LuCuSe2 (P3m1, No. 156) by DFT-HSE06 => computed least direct gap 2.42 eV